Calculated properties

HSE06 on r2SCAN geometries predicts that an O atom (bonded to 1 In, 1 Ga and 1 Zn; 3.54 Å from the defect) at interstitial H (charge -1; as H on metal; nearest metals Zn at 1.6 Å, In at 1.8 Å, Zn at 3.0 Å, Ga at 3.2 Å and In at 3.3 Å) in amorphous InGaZnO4 cooled from the melt at 270 K/ps (remark: such values missed their lab check; a learned potential made the glass; usually not the lowest form at this charge; includes a lasting rearrangement of the glass) has a quadrupole coupling C_Q of ¹⁷O of 4.48 MHz.
transition-state theory on HSE06-D3(BJ)//r2SCAN+rVV10 gives MoO2Cl2 adsorbed on a full inhibitor layer of benzotriazole (bound by benzotriazole + OH* → C6H4N3* + H2O; 2.1 per nm²) on a-SiO2 (4.1 OH/nm²) (1.45 nm² cell) (remark: not checked against measurements; one patch of a glass that a learned potential made; the slab has a lower form; with estimated vibrations) a Arrhenius activation energy of molecular desorption (400 °C) of 1.21 eV, a log10 of the rate constant of molecular desorption in s⁻¹ (250 °C) of 5.6, a log10 of the rate constant of molecular desorption in s⁻¹ (400 °C) of 8.3 and a log10 of the rate constant of molecular desorption in s⁻¹ (550 °C) of 9.9.